Computed values

diffusion of Zr along the Cu(111)–Ti(0001) coincidence boundary, coincidence lattice with 4:3 surface cells, θ = 30°, ε(Ti) = -0.6%, -0.6% by r²SCAN (remark: this method missed its lab check; an idealized interface; may depend on the cell's width) -> Zr–V pair migration energy along [-101] (Cu sites) 0.87 eV, Zr–V pair migration energy along [1-21] (Cu sites) 0.87 eV, migration energy of the Zr interstitial or interstitialcy along [-101] 1.68 eV, migration energy of the Zr interstitial or interstitialcy along [1-21] 1.68 eV
Zr diffusion along the Σ5 (310)[001] symmetric tilt grain boundary in fcc Cu by r²SCAN (remark: this method missed its lab check) -> Zr–V pair migration energy along [001] (Cu sites) 1.73 eV, Zr–V pair migration energy along [1-30] (Cu sites) 2.09 eV, migration energy of the Zr interstitial or interstitialcy along [1-30] 2.04 eV